1. WF6 adsorbed on fluorinated monoclinic HfO2(001) with 7.6 bridging F per nm², 0.95 intact molecules per nm²: r2SCAN+rVV10 (remark: one of several forms of this termination; the surface is metastable, as it has a lower form) shortest bond from adsorbate F to surface Hf 2.19 Å, shortest bond from adsorbate W to surface O 1.88 Å, largest change in W-F bond length on adsorption 0.287 Å